First-principles data

PBEsol gives the rock salt MgSe (001) surface (thickness t = 5.4 Å) a surface energy of 0.35 J/m².
SCAN predicts that the ordered Ga0.75Al0.25P0.75As0.25 (11-20) surface [R3m, no. 160] (thickness t = 7.8 Å) (remark: doubtful: it includes the strain energy of another functional's geometry) has a surface energy of 0.88 J/m².
PBEsol predicts that the YSc2InN4 (100) surface [I-4m2, no. 119] (thickness t = 4.6 Å) has a surface energy of 1.00 J/m².
LDA gives the Co2Al5 (001) surface [C2/m, no. 12] (thickness t = 5.9 Å) a surface energy of 1.69 J/m².
PET-OMat-S (machine-learned potential) gives the ReRu (10-10) surface [R-3m, no. 166] (thickness t = 5.5 Å) a surface energy of 2.86 J/m².
PBE+D4 predicts that the chalcopyrite CuInS2 (110) surface (thickness t = 7.9 Å) (remark: doubtful: it includes the strain energy of another functional's geometry) has a surface energy of 0.65 J/m².
r2SCAN predicts that the (001) surface of Al4GeO8 [C2/m] (15.1 Å film) has a surface energy of 1.74 J/m².
r2SCAN gives the WCr2P3 (11-20) surface [P-6m2, no. 187] (thickness t = 4.7 Å) (remark: doubtful) a surface energy of 2.21 J/m².
PET-MAD-S 1.6 (machine-learned potential) gives the PtSTe (11-20) surface [P3m1, no. 156] (thickness t = 9.6 Å) a surface energy of 1.01 J/m².
PBEsol gives the Al2O3 (11-20) surface [R3m, no. 160] (thickness t = 4.5 Å) a surface energy of 1.63 J/m². In the lab, Al2O3 (phase not stated) shows a mean surface energy of 0.905 J/m² (face).
TPSS predicts that the BiSbSeTe2 (010) surface [Cm, no. 8] (thickness t = 8.5 Å) (remark: doubtful: it includes the strain energy of another functional's geometry) has a surface energy of 0.31 J/m².
LDA predicts that the (110) surface of VCoSi [F-43m] (7.6 Å film) (remark: doubtful: it includes the strain energy of another functional's geometry) has a surface energy of 3.09 J/m².
PBE predicts that the Ti2CrSi6 (001) surface [C222, no. 21] (thickness t = 19.3 Å) (remark: doubtful) has a surface energy of 1.82 J/m².
SCAN gives the CdZnNBr (11-20) surface [R3m, no. 160] (thickness t = 3.5 Å) (remark: doubtful: it includes the strain energy of another functional's geometry) a surface energy of 0.41 J/m².
vdW-DF2 predicts that the (11-20) surface of InGaZnO4 [R3m] (8.3 Å film) (remark: doubtful: it includes the strain energy of another functional's geometry) has a surface energy of 1.10 J/m².
PBE+D3 gives the ordered MgSn0.5Si0.5N2 (100) surface [I-4, no. 82] (thickness t = 11.8 Å) (remark: doubtful: it includes the strain energy of another functional's geometry) a surface energy of 3.08 J/m².
PBEsol gives the (010) surface of ZrGe2 [Cmcm] (22.3 Å film) a surface energy of 1.45 J/m².
PET-OMat-S (machine-learned potential) predicts that the rhombohedral Bi (11-20) surface [R-3m, no. 166] (thickness t = 13.7 Å) has a surface energy of 0.38 J/m². In the lab, Bi (phase not stated) shows a mean surface energy of 0.55 J/m² (523 K, approximate value).
PBEsol gives the ordered Hf0.5Ti0.5O2 (100) surface [Pmn21, no. 31] (thickness t = 7.8 Å) a surface energy of 0.54 J/m².
MACE-MPA-0 (machine-learned potential) predicts that the (001) surface of HfPtSi [Pnma] (7.5 Å film) has a surface energy of 2.08 J/m².
MACE-MPA-0 (machine-learned potential) predicts that the HfVSi4 (010) surface [Amm2, no. 38] (thickness t = 7.1 Å) has a surface energy of 1.77 J/m².
LDA predicts that the WGeSi (100) surface [I4mm, no. 107] (thickness t = 8.1 Å) (remark: doubtful: it includes the strain energy of another functional's geometry) has a surface energy of 2.64 J/m².
PET-OMat-S (machine-learned potential) predicts that the (010) surface of Ti2SiGe [P-6m2] (5.2 Å film) has a surface energy of 1.48 J/m².
PET-OMat-S (machine-learned potential) gives the InAl2Sb3 (100) surface [I-4m2, no. 119] (thickness t = 11.1 Å) a surface energy of 0.47 J/m².
BLYP gives the CoPd (001) surface [C2/m, no. 12] (thickness t = 17.5 Å) (remark: doubtful: it includes the strain energy of another functional's geometry) a surface energy of 1.17 J/m².
LDA predicts that the TiGa3 (111) surface [Pm-3m, no. 221] (thickness t = 4.5 Å) (remark: doubtful: it includes the strain energy of another functional's geometry) has a surface energy of 1.23 J/m².
r2SCAN predicts that the MoCo2B4 (001) surface [Immm, no. 71] (thickness t = 18.5 Å) has a surface energy of 2.51 J/m².
PBEsol gives the wurtzite AlP (10-10) surface (thickness t = 10.0 Å) (remark: doubtful: it includes the strain energy of another functional's geometry) a surface energy of 0.88 J/m².
SevenNet-0 (machine-learned potential) gives the (001) surface of Fe2GeSi [P21] (9.2 Å film) a surface energy of 1.64 J/m².
PBEsol+D3(BJ) gives the (010) surface of Ga3AsSb2 [Imm2] (19.3 Å film) (remark: doubtful: it includes the strain energy of another functional's geometry) a surface energy of 0.82 J/m².
PBEsol predicts that the rock salt TiN (110) surface [Fm-3m, no. 225] (thickness t = 7.5 Å) (remark: doubtful: it includes the strain energy of another functional's geometry) has a surface energy of 3.14 J/m².
SevenNet-l3i5 (machine-learned potential) predicts that the BaSn (001) surface [Cmcm, no. 63] (thickness t = 11.8 Å) has a surface energy of 0.31 J/m².